DFT results

Compound  Symmetry  System  Theory  Remark  Highest-frequency Γ mode without LO–TO splitting [cm-1]
GeSe2  P63mc  -3% biaxial strain in the (0001) plane  rVV10  without LO-TO splitting  247